Computed values

According to PBEsol on HSE06 geometries, Cr at the Hf position in ordered Hf₀.₅Zr₀.₅O₂ (Pc, #7) (polar orthorhombic phase, Hf and Zr in alternate (001) planes, charge +1, spin 1/2, about C1 symmetry, nucleus: Zr with 7 O at 2.03 to 2.30 Å, 3.33 Å from the atom with the most spin) (remark: hardly checked against measurements for such a metal; may be spin-contaminated; the isotropic part is numerically unsure by about 3 MHz; the isotropic part lacks core polarization) has an isotropic ⁹¹Zr hyperfine coupling a of -16.2 MHz. At the r²SCAN on HSE06 geometries level, Zn on Zr's site in monoclinic ZrO2 (P21/c) (charge -1, spin 1/2, about C1 symmetry, nucleus: Zr with 7 O at 2.06 to 2.28 Å, 2.13 Å from the atom with the most spin) (remark: this charge is never the stable one; the isotropic part is numerically unsure by about 3 MHz; the isotropic part lacks core polarization; in a test radical the isotropic part was over 25% off the all-electron value) shows an isotropic ⁹¹Zr hyperfine coupling a of 10.1 MHz. At the r²SCAN on HSE06 geometries level, a defect pair of La at the Hf position and Zr at the Hf position in monoclinic HfO₂ (P2₁/c, #14) (charge 0, spin 1/2, about C1 symmetry, nucleus: Zr with 7 O at 1.97 to 2.27 Å, part of the defect, 3.89 Å from the atom with the most spin) (remark: the isotropic part is numerically unsure by about 3 MHz; the isotropic part lacks core polarization; in a test radical the isotropic part was over 25% off the all-electron value) shows an isotropic ⁹¹Zr hyperfine coupling a of 0.19 MHz. At the r²SCAN on HSE06 geometries level, a defect pair of Zr at the Al position and a N self-interstitial in AlN (charge +1, spin 1/2, about C1 symmetry, nucleus: Zr with 6 N at 2.03 to 2.66 Å, part of the defect, 2.06 Å from the atom with the most spin) (remark: the isotropic part is numerically unsure by about 3 MHz; the isotropic part lacks core polarization; in a test radical the isotropic part was over 25% off the all-electron value) shows an isotropic ⁹¹Zr hyperfine coupling a of 9.79 MHz.